Calculated properties

We ran PBEsol+DMFT on the (110) Ni₂AuCu surface (P4mm, #99) (t_film = 7.7 Å) and found that its calculated bandgap energy is 0.0 eV.